Relaxed structures from a DFT study of these cases:
- tris(tert-butoxy)(hydroxy)silane adsorbed on a full inhibitor layer of aniline (bound by aniline → C6H6N* + ½ H2; 2.6 per nm²) on bare Mo(110)
- the reaction [C6H6N]* + Si(OH)(OtBu)3 → OH* + [C6H6N]Si(OtBu)3* (Si(OH)(OtBu)3 = tris(tert-butoxy)(hydroxy)silane) at a full inhibitor layer of aniline (bound by aniline → C6H6N* + ½ H2; 2.6 per nm²) on bare Mo(110)
- the reaction Si(OH)(OtBu)3 → Si(OtBu)3* + OH* (Si(OH)(OtBu)3 = tris(tert-butoxy)(hydroxy)silane) at a full inhibitor layer of aniline (bound by aniline → C6H6N* + ½ H2; 2.6 per nm²) on bare Mo(110)
- the reaction Si(OH)(OtBu)3 → Si(OH)(OtBu)2* + OtBu* (Si(OH)(OtBu)3 = tris(tert-butoxy)(hydroxy)silane) at a full inhibitor layer of aniline (bound by aniline → C6H6N* + ½ H2; 2.6 per nm²) on bare Mo(110)
- tris(tert-butoxy)(hydroxy)silane adsorbed on a full inhibitor layer of aniline (bound by aniline → C6H6N* + ½ H2; 2.6 per nm²), less one molecule per cell, on bare Mo(110)
- the reaction [C6H6N]* + Si(OH)(OtBu)3 → OH* + [C6H6N]Si(OtBu)3* (Si(OH)(OtBu)3 = tris(tert-butoxy)(hydroxy)silane) at a full inhibitor layer of aniline (bound by aniline → C6H6N* + ½ H2; 2.6 per nm²), less one molecule per cell, on bare Mo(110)
- the reaction Si(OH)(OtBu)3 → Si(OtBu)3* + OH* (Si(OH)(OtBu)3 = tris(tert-butoxy)(hydroxy)silane) at a full inhibitor layer of aniline (bound by aniline → C6H6N* + ½ H2; 2.6 per nm²), less one molecule per cell, on bare Mo(110)
- the reaction Si(OH)(OtBu)3 → Si(OH)(OtBu)2* + OtBu* (Si(OH)(OtBu)3 = tris(tert-butoxy)(hydroxy)silane) at a full inhibitor layer of aniline (bound by aniline → C6H6N* + ½ H2; 2.6 per nm²), less one molecule per cell, on bare Mo(110)

They can include metastable forms and reference structures, such as a clean host or a free molecule. Learned potentials proposed many of the starting structures, and made any amorphous part.

A slab (C18H18Mo88N3), relaxed in r2SCAN+rVV10 with the first 44 atoms held:
127
Lattice="12.9631 0 0 -6.1003 11.8623 0 0 0 22.5" pbc="T T F"
Mo 6.482 0 6
Mo 9.15 0.539 6
Mo 11.819 1.078 6
Mo 1.525 1.618 6
Mo 4.194 2.157 6
Mo 6.863 2.696 6
Mo 9.532 3.235 6
Mo -0.762 3.774 6
Mo 1.906 4.314 6
Mo 4.575 4.853 6
Mo 7.244 5.392 6
Mo -3.05 5.931 6
Mo -0.381 6.47 6
Mo 2.288 7.01 6
Mo 4.957 7.549 6
Mo 7.625 8.088 6
Mo -2.669 8.627 6
Mo 0 9.166 6
Mo 2.669 9.706 6
Mo 5.338 10.245 6
Mo -4.957 10.784 6
Mo -2.288 11.323 6
Mo 0 0 8.223
Mo 2.669 0.539 8.223
Mo 5.338 1.078 8.223
Mo 8.007 1.618 8.223
Mo 10.676 2.157 8.223
Mo 0.381 2.696 8.223
Mo 3.05 3.235 8.223
Mo 5.719 3.774 8.223
Mo 8.388 4.314 8.223
Mo -1.906 4.853 8.223
Mo 0.763 5.392 8.223
Mo 3.431 5.931 8.223
Mo 6.1 6.47 8.223
Mo 8.769 7.01 8.223
Mo -1.525 7.549 8.223
Mo 1.144 8.088 8.223
Mo 3.813 8.627 8.223
Mo 6.482 9.166 8.223
Mo -3.813 9.706 8.223
Mo -1.144 10.245 8.223
Mo 1.525 10.784 8.223
Mo 4.194 11.323 8.223
Mo 11.82 1.054 10.443
Mo 1.539 1.566 10.405
Mo 6.878 2.702 10.43
Mo 4.577 4.862 10.423
Mo 9.891 5.953 10.432
Mo 4.942 7.542 10.388
Mo -0.004 9.188 10.441
Mo -4.947 10.756 10.442
Mo 6.482 0.045 10.463
Mo 9.174 0.542 10.52
Mo 4.195 2.167 10.467
Mo 9.553 3.232 10.454
Mo -0.774 3.802 10.457
Mo 1.913 4.304 10.47
Mo 7.226 5.404 10.458
Mo -0.366 6.471 10.491
Mo 2.282 7 10.456
Mo 7.608 8.08 10.465
Mo -2.679 8.606 10.469
Mo 2.643 9.728 10.476
Mo 5.326 10.24 10.477
Mo -2.263 11.323 10.472
Mo 0.492 2.665 12.498
Mo 2.675 0.536 12.574
Mo 3.016 3.277 12.572
Mo 5.642 3.794 12.617
Mo 8.477 4.303 12.562
Mo -1.828 4.858 12.647
Mo 3.402 5.962 12.608
Mo 6.159 6.494 12.608
Mo -1.593 7.557 12.568
Mo 3.913 8.566 12.618
Mo 6.517 9.153 12.602
Mo -3.86 9.646 12.576
Mo -1.136 10.27 12.564
Mo 1.52 10.789 12.614
Mo 5.341 1.083 12.681
Mo 8.011 1.714 12.727
Mo 10.789 2.116 12.722
Mo 8.764 6.94 12.702
Mo 1.108 8.135 12.696
Mo 6.86 11.8 12.677
Mo 0.757 5.498 12.838
Mo 4.134 11.341 12.762
N 7.382 5.852 14.312
N -0.615 4.563 14.41
N 2.666 10.624 14.404
C 7.092 4.435 14.487
C 0.97 1.12 14.605
C 0.838 2.585 14.637
C -0.512 3.136 14.553
C 2.584 9.205 14.596
C 8.175 3.472 14.701
C 3.793 7.043 14.706
C 11.478 0.866 14.826
C 6.536 1.613 14.799
C 5.462 2.592 14.79
C 5.748 4.001 14.796
C 2.533 6.315 14.82
C 3.833 8.502 14.779
C 12.804 0.276 14.873
H 1.953 0.729 14.91
C 7.897 2.071 14.931
C 11.295 2.306 14.86
C 1.295 7.09 14.878
C 1.337 8.533 14.875
H 1.603 3.176 15.141
H 9.104 3.875 15.091
H 4.667 6.558 15.13
H 6.307 0.631 15.204
H 4.502 2.289 15.196
H 5.042 4.685 15.244
H 7.556 6.335 15.195
H 2.412 11.17 15.226
H 10.687 0.266 15.272
H -0.865 5.042 15.275
H 4.624 8.999 15.33
H 0.503 9.097 15.275
H 2.557 5.391 15.391
H 0.45 6.646 15.39
H 6.85 11.192 15.379
H 8.589 1.502 15.543
H 10.491 2.724 15.455
